Calculated properties

formula  system  method  remark  adsorption energy (negative if bound) [eV]
HNMe2 adsorbed on α-cristobalite SiO2(101) with 4.9 single silanols per nm²  intact molecule, surface coverage 0.61 nm^-2  RPA@PBEsol//r²SCAN+rVV10  the same calculation in CCSD(T)-corrected RPA+rSE missed its lab check  -0.73